DFT results

Calculations on one Cd atom on free-standing pristine monolayer 1T-SnS2 with rev-vdW-DF2 on r²SCAN+rVV10 geometries (remark: the same calculation in r2SCAN+rVV10 missed its lab check) yield a binding strength at the deepest site, measured from the isolated atom (positive if bound) of 0.92 eV and an E_TS − E_free atom for penetration through the sheet of 1.87 eV.